Simulation summary

At the r²SCAN level, GaAl5PAs5 in Cm (constrained to the InAl5PAs5 lattice) (remark: doubtful) shows a mean electron effective mass of 0.33 m_e.
According to MACE-MPA-0 (machine-learned potential), KSrNb2O6 in P4/mmm (remark: without LO-TO splitting) has a highest zone-center phonon frequency of 625 cm-1.
At the GGA-PBEsol level, ZrNb2Mo3N6 in P3m1 shows a volume of 10.4 Å³/atom.
At the GGA-PBE level, Hf2SnGeO8 in Immm (at 10 GPa) shows a volume of 11.4 Å³/atom.
At the GGA-PBE level, SnGeSi6 in P-42m (+2.25% uniaxial strain along [110], other dimensions held) shows a mean distance to the nearest neighbour of 2.436 Å, a shortest distance from Ge to its first shell of neighbours of 2.450 Å and a longest distance from Ge to its first shell of neighbours of 2.467 Å.
At the PBE+D3 level, Lu2AsBi in R-3m (remark: without LO-TO splitting) shows a highest zone-center phonon frequency of 165 cm-1.
At the r²SCAN level, TiNbRu4Al2 in P4/mmm (ε_biax = +2% in the (001) plane) shows a density of states within about 0.2 eV of the Fermi level of 0.609 states/eV per atom, an energy relative to the unstrained cell of 14.12 meV/atom and a mean in-plane stress, positive in tension of 8.020 GPa.
At the PET-OMat-S (machine-learned potential) level, HgCr2S4 in Fd-3m (-1% uniaxial strain along [110]) shows a volume of 19.7 Å³/atom.
According to PET-OMat-S (machine-learned potential), Au2GaAl3 in Pmmm has a shear modulus (Hill average) of 21.52 GPa and a Young's modulus (Hill average) of 59.28 GPa.
At the r²SCAN level, WMoN2 in Cc (ε_biax = +1% in the (010) plane) shows a calculated band gap of 0.00 eV.
According to PBE+D3(BJ), InB5N4P2 in P3m1 has a formation energy of 0.08 eV/atom.
According to PET-OMat-S (machine-learned potential), Tl2Te5 in I4/m has a volume of 37.4 Å³/atom.
According to GGA-PBEsol, YCrGe3 in P63/mmc ((0001)-layered antiferromagnetic order) has a density of states within about 0.2 eV of the Fermi level of 0.649 states/eV per atom, a largest spin moment on one atom of 1.225 μB and an energy relative to the ferromagnetic start of 103.6 meV per Cr atom.
According to GGA-PBEsol, HfZrTi2W8 in P3m1 (ε_biax = -2.4% in the (0001) plane) has a density of states within about 0.4 eV of the Fermi level of 0.609 states/eV per atom.
At the PET-OMat-S (machine-learned potential) level, Ga3AlN4 in Cm (+1% biaxial strain in the (001) plane) shows a volume of 11.6 Å³/atom.
At the HSEsol level, Na3VO4 in I-42m shows a calculated smallest direct gap of 5.734 eV.
At the PBE+D3(BJ) level, Re2Se3Te in P3m1 shows a net magnetic moment of 0.06 μB/atom.
According to GGA-PBEsol, Cr3PtSeTe3 in P3m1 has a lattice constant a of 3.987 Å, a lattice constant c of 11.67 Å, a density of 8.397 g/cm³ and a mean distance to the nearest neighbour of 2.697 Å.
According to r²SCAN, Li3VS4 in P-43m has a bulk modulus of 13 GPa.
At the LDA level, γ-iron orthosilicate in Fd-3m (constrained to the Co2SiO4 lattice) shows a density of states within about 0.4 eV of the Fermi level of 0.421 states/eV per atom, a spin polarisation near the Fermi level of -95.17 % and a largest spin moment on one atom of 3.534 μB. Measurements on unstrained Fe2SiO4 (fayalite, Pnma) find an ordered moment of 4 μB (for Fe, 10 K, M2 site, neutron diffraction).
According to GGA-PBE, iron(II) sulfide (FeS) in F-43m has a net magnetic moment of 0.27 μB/atom.
According to GGA-PBEsol, PtLiSi in F-43m (+3% biaxial strain parallel to (001), zero out-of-plane strain) has a lowest optical phonon at the zone centre (negative if imaginary) of 228.1 cm⁻¹.
According to optB88-vdW, Pt3NiGeSi3 in Pm (remark: doubtful: it includes the strain energy of another functional's geometry) has a formation energy of -0.50 eV/atom.
At the PET-OMat-S (machine-learned potential) level, Hg2STe in P3m1 shows a lowest optical phonon at the zone centre (negative if imaginary) of 18.47 cm⁻¹.